Within HSE12s, a TaW$_{5}$(100) slab in C2/m, no. 12 (19.0 Å film) is found to have a density of states within about 0.2 eV of the Fermi energy of 0.414 states/eV per atom.